DFT results

crystal, case, method, remark, quadrupole coupling C_Q of ¹⁷O [MHz]
melt-quenched amorphous InGaZnO4 (quench rate 270 K/ps), "O atom (bonded to 2 Ga and 1 Zn; 2.58 Å from the defect) at an O vacancy (charge 0; the missing O was bonded to 1 In, 1 Ga and 2 Zn; nearest metals Ga at 1.5 Å, In at 1.9 Å, Zn at 2.2 Å, Zn at 2.5 Å and In at 3.5 Å)", HSE06 on r2SCAN geometries, such values missed their lab check; a learned potential made the glass, 6.18